Calculated properties

melt-quenched amorphous InGaZnO₄ (quench rate 3 K/ps), O atom (bonded to 2 In, 1 Ga and 1 Zn at 1.95 to 2.29 Å), quenched structure 7, no defects by LAK on r2SCAN geometries (remark: such values missed their lab check; a learned potential made the glass) => oxygen-17 quadrupolar coupling C_Q -1.81 MHz